Compound	Space group	System	Theory	Result
Pt2Cu3Ga2 intermetallic	No. 160	uniaxially strained by +1.5% along [0001]	r²SCAN	cell volume per atom 13.9 Å³/atom
Sc4RuCo2Zn intermetallic	No. 166	-	r²SCAN+rVV10	cell volume per atom 15.9 Å³/atom
Nb3VC3 (niobium vanadium carbide)	No. 160	-	PBEsol	DOS within ~0.2 eV of E_F 0.469 states/eV per atom
Co2PdSi2 (cobalt palladium silicide)	No. 156	at the lattice parameters of Co2NiSi2	r²SCAN	DOS within ~0.2 eV of E_F 0.580 states/eV per atom; electron spin polarization in an energy window around E_F -39.11 %; maximum local spin moment 2.075 μB
Cd2ScPd3	P4/mmm	-	PBEsol	DOS within ~0.2 eV of E_F 0.352 states/eV per atom
Hf2Ir2Co2GaAl	No. 115	-	PBEsol	DOS within ~0.2 eV of E_F 0.379 states/eV per atom; electron spin polarization in an energy window around E_F 48.63 %; maximum local spin moment 0.903 μB
W2Re2S5Te3	No. 156	(0001) in-plane biaxial strain of +2%	SCAN+rVV10	DOS within ~0.4 eV of E_F 0.374 states/eV per atom; strain-induced change in total energy 9.745 meV per atom; average in-plane stress (tensile positive) 3.824 GPa
Pt6GaSn	Fm-3m	at 12 GPa	PET-MAD-S 1.6 (machine-learned potential)	cell volume per atom 14.8 Å³/atom
MnBeSe2 (manganese beryllium selenide)	No. 115	moments aligned in the same direction	r²SCAN0	theoretical VBM–CBM gap 2.83 eV
CaSrP2Te3Se3	P1	-	rev-vdW-DF2	m_e* 0.60 mₑ
Ba2MgBi2 intermetallic	No. 36	-	r²SCAN	longest Mg–X distance (X = first-shell neighbor) 3.161 Å
C2H10N2Se5	No. 18	-	r²SCAN+D3(BJ)	m_e* 1.46 mₑ